interface between Sb and Si (111)
functional: r2SCAN with HSE06 band edges
n-type Schottky barrier height: 0.353 eV
p-type Schottky barrier height: 0.766 eV
expt.: Sb on Si: Schottky barrier for electrons 0.3 eV (100 to 200 K, n-type, polycrystalline contact, (111) and (100) faces, C-V), Schottky barrier for holes 0.6 eV ((111) face, p-type Si, core-level photoemission)

orthorhombic LuTc₂SiC (Cmcm, #63)
functional: r²SCAN
rigidity modulus: 81 GPa
modulus of elasticity in tension: 212 GPa

Fm-3m Ar(100) on Fm-3m HoN(100)
functional: r2SCAN+rVV10
interface separation energy: 0.185 J/m^2
d_min (film–substrate): 3.29 Å
interfacial dipole shift: -0.685 eV

Imm2 Cu₂GeTe₃ (121) on a P6₃/mmc Na₃Sb (0001) substrate, lattice match 2
functional: r2SCAN+rVV10
d_min (film–substrate): 2.66 Å
interfacial dipole shift: 2.08 eV

GaP₁₋ₓSbₓ (x = 0.5)/AlP on a (110) GaAs₀.₆₀₅P₀.₃₉₅ substrate
functional: HSE06 + spin-orbit coupling
conduction band step from GaP₀.₅Sb₀.₅ to AlP: -0.0660 eV
valence band step from AlP to GaP₀.₅Sb₀.₅: 1.50 eV
calculated energy gap of GaP₀.₅Sb₀.₅: 0.706 eV
calculated energy gap of AlP: 2.14 eV

F4̄3m TaRuSb (110) on an Imma SiB₃ (010) substrate
functional: r2SCAN+rVV10
interface separation energy: 3.14 J/m^2
d_min (film–substrate): 2.30 Å
interfacial dipole shift: -0.480 eV

P6₃mc ZnO (101̄0)/I4₁/amd TbVO₄ (110) heterojunction
functional: r2SCAN+rVV10 with HSE06 band edges
remark: 4f levels left out
valence band step from TbVO₄ to ZnO: 0.879 eV
conduction band step from TbVO₄ to ZnO: -1.05 eV

R3̄m PtCoO₂ (0001)/F4̄3m ZnS (111)A stack
functional: r2SCAN+rVV10 with HSE06 band edges
remark: this method failed a lab check: a barrier's change between two metals on one substrate
n-type Schottky barrier height: 2.30 eV
p-type Schottky barrier height: 1.11 eV

NiGe on Si(001)
functional: r2SCAN with HSE06 band edges
n-type Schottky barrier height: 0.560 eV
p-type Schottky barrier height: 0.559 eV

I4₁/a CaZnF₄ (001) on a P2/c GdTaO₄ (001) substrate
functional: r2SCAN+rVV10
interface separation energy: 1.98 J/m^2
d_min (film–substrate): 1.96 Å
interfacial dipole shift: -0.400 eV

Fm3̄m Cu (111) on a P2₁/c NdPO₄ (010) substrate, lattice match 2
functional: r2SCAN+rVV10
remark: this method failed a lab check: work of separation
interface separation energy: 0.600 J/m^2

tetragonal titania (TiO₂) (I4/mmm, #139)
functional: r²SCAN
formation enthalpy: -3.28 eV per atom
expt.: TiO2 (phase not stated): formation enthalpy -944.7 kJ/mol (298 K)

Pnma MoO₃ (100)/Fm3̄m MgO (100) heterojunction
functional: r2SCAN+rVV10 with HSE06 band edges
valence band step from MgO to MoO₃: -1.49 eV
conduction band step from MgO to MoO₃: -4.97 eV

amorphous Al₂O₃ with an Os metal gate
functional: r²SCAN
remark: a learned potential made the glass; this method failed a lab check: effective work function on HfO₂
effective work function of the metal on the dielectric: 4.50 eV

Fe(110) on TiO2(110) (brookite structure)
functional: r2SCAN+rVV10 with HSE06 band edges
n-type Schottky barrier height: 0.405 eV

P63/m PrBr3(10-11) on Pnma CsPbBr3(010)
functional: r2SCAN+rVV10 with HSE06 band edges
remark: 4f levels left out
valence band step from CsPbBr₃ to PrBr₃: -1.44 eV
conduction band step from CsPbBr₃ to PrBr₃: 1.21 eV